We ran rev-vdW-DF2 on GaGeTe (R-3m) and found that its net moment is 0.00 μB/atom.
We ran r2SCAN+rVV10 on SiO₄H₄ (I4̄) and found that its net moment is 0.00 μB/atom.
When Rb₂Te₂ (Cmmm) is calculated with r2SCAN+rVV10, the net moment is 0.00 μB/atom.
When Si₂P₂S (Cc) is calculated with HSEsol, the net moment is 0.00 μB/atom.
We ran r2SCAN+rVV10 on Ba2TeF2 (P4/mmm) and found that its net moment is 0.00 μB/atom.
When AuMg₃ (Pnma) is calculated with r2SCAN meta-GGA, the net moment is 0.00 μB/atom.
When Zn₂SiS₄ (I4̄2m) is calculated with r2SCAN+rVV10, the net moment is 0.00 μB/atom.
We ran r2SCAN+U on PdCrCl6 (C2) and found that its net moment is 0.00 μB/atom.
When Mn₃Ag₂O₈ (R3̄m) is calculated with r2SCAN+U, the net moment is 0.54 μB/atom.
We ran HSE06 hybrid DFT on ZnNaGeF₇ (Ima2) and found that its net moment is 0.00 μB/atom.
We ran r2SCAN+U on Mn₄O₈H₃ (Pm) and found that its net moment is 0.47 μB/atom.
We ran r2SCAN+rVV10 on LaRuAsO (P4/nmm) and found that its net moment is 0.00 μB/atom.
We ran HSEsol on NbRbBr₈ (I4̄m2) and found that its net moment is 0.00 μB/atom.
We ran r2SCAN+rVV10 on Hf₄C₃Br₂ (R3̄m) and found that its net moment is 0.00 μB/atom.
When Ta₆Te₂Se (Pmmn) is calculated with r2SCAN+rVV10, the net moment is 0.00 μB/atom.
We ran r2SCANh on ScCa₂SbO₆ (R3) and found that its net moment is 0.00 μB/atom.
We ran r2SCAN meta-GGA on TiCuTlS₃ (Pnma) and found that its net moment is 0.00 μB/atom.
We ran r2SCAN+rVV10 on H₃O₅KS (Cc) and found that its net moment is 0.00 μB/atom.
We ran r2SCAN meta-GGA on Au₂P₃ (C2/m) and found that its net moment is 0.00 μB/atom.
We ran r2SCAN meta-GGA on rock-salt ScS (Fm-3m) and found that its net moment is 0.00 μB/atom.
When Al₂NiYb (Cmcm) is calculated with r2SCAN meta-GGA, the net moment is 0.07 μB/atom.
When PdCu₂I₄ (I4/m) is calculated with r2SCAN+rVV10, the net moment is 0.00 μB/atom.
When Li3Er3Sb4 (I-43d) is calculated with r2SCAN meta-GGA (remark: 4f moments left out), the net moment is 0.00 μB/atom.
We ran r2SCAN+rVV10 on InFr₃Cl₆ (R3̄c) and found that its net moment is 0.00 μB/atom.